{"formula": "C7H6CuN5", "sg": "P21", "xc": "r²SCAN+rVV10", "electron m* (∥ b) [m0]": 4.0, "effective mass mn* for electrons 6° away from the a axis [m0]": 25}
{"formula": "ZrVSn", "sg": "I4/mmm", "xc": "DFT (r2SCAN)", "Drude plasma frequency [eV]": 3.05, "RMS Fermi velocity [×10⁵ m/s]": 4.50, "λ × ρ0 [×10⁻¹⁶ Ω m²]": 24.7, "min. plasma freq. [eV]": 1.41, "maximum Drude plasma frequency [eV]": 3.60, "resistivity × MFP along the best axis [×10⁻¹⁶ Ω m²]": 18.1}